Simulation summary

(101) face of alpha-cristobalite SiO2 carrying 4.9 hydroxyls per square nanometre as single silanols, surface O atom (bonded to 2 Si, and to Y of the adsorbate; 1.7 Å below the adsorbate-free surface's top heavy atom) beside the adsorbed product of the step Y-O-H* + HfCl4 → Y-O-HfCl3* + HCl (earlier: YCp3 binds at O-H and loses Cp as CpH, then H2O replaces the grafted group's Cp with OH, releasing CpH (twice)), coverage 0.61 per nm² | HSE06 ΔSCF on r2SCAN+rVV10 geometries (remark: its lab check passed, but had no case like this; one OH had gained or lost an atom beforehand, which the equation doesn't show; the product may have lower forms) | oxygen 1s ionisation energy referred to the adsorbate-free surface's vacuum level after calibration against a single measured line: 538.55 eV | ΔBE(O 1s) vs. the substrate peak: 0.59 eV